Calculated properties

- gaseous AlMe2(tBu), name: (tert-butyl)dimethylaluminium: binary-encounter-Bethe (BEB) theory on Hartree-Fock orbitals with an ωB97M-V threshold (remark: not checked against measurements) total electron-impact ionization cross section at the peak 20.0 Å², peak position of the electron-impact ionization cross section 70 eV